Compound	System	Method	Remark	Substitutional formation energy E_form (Nb supplied by solid niobium, Si removed to solid silicon) [eV]
Nb substituted for one Si atom 5.4 Å below the Si-terminated C49-TiSi2(021) surface	axis setting a < c < b	BEEF-vdW on rescaled rev-vdW-DF2 geometries	the same calculation in rev-vdW-DF2 missed its lab check on pure metals; the real surface would probably be partly covered by its own adatoms	1.24